Calculations on AgGa₂Ge (P4/mmm, tetragonal) (with the lattice vectors of MgGa₂Ge) with MS-B86bl yield a DOS within ~0.2 eV of EF of 0.362 states/eV per atom.